Simulation summary

Compound  System  Functional  Remark  N 1s core ionization energy (relative to the vacuum level of the surface with no adsorbate, calibrated using one experimental peak) [eV]  N 1s BE shift from the substrate signal [eV]
pristine β-Si3N4(0001)  N atom (bonded to 2 C and Zr, and to Si of the surface; one of 3 alike) of intact adsorbed Zr(NMe2)4, at a coverage of 0.67/nm²  HSE06 ΔSCF on r2SCAN+rVV10 geometries  its lab check passed, but had no case like this; the surface is metastable, as it has a lower form; partly dissociated, with a bond stretched by over 18%  404.70  2.05